| Formula | Symmetry | System | Functional | Remark | Smallest eigenvalue of the on-site force-constant matrix of B [eV/Å²] | Middle eigenvalue of the on-site force-constant matrix of B [eV/Å²] | on-site spring constant k_max of boron in the direction of greatest stiffness [eV/Å²] |
|---|---|---|---|---|---|---|---|
| rhombohedral indium gallium zinc oxide | R3m | boron replacing indium (B_In), host modeled as ordered, neutral charge state, relaxed off-site geometry similar to B_i + neighboring vacancy | GGA-PBEsol | its small supercell probably lowers the symmetry | 14.0 | 35.1 | 35.2 |